Calculated properties

The (010) surface of Y6SbTe3S2 (space group C2/m) (t_film = 18.5 Å) was studied in r²SCAN+rVV10, where its density of states within about 0.2 eV of the Fermi energy equals 0.496 states/eV per atom.
Li2IrI5Br (space group Cm) was studied in r²SCAN+D3(BJ), where its heat of formation equals -0.93 eV atom⁻¹.
TiNbVSn (space group F-43m) was studied in r²SCAN (remark: doubtful), where its maximum local spin moment equals 2.115 Bohr magnetons.
Ti5WGe2Si2 (space group Cmmm) was studied in r²SCAN, where its density of states within about 0.2 eV of the Fermi energy equals 0.725 states/eV per atom.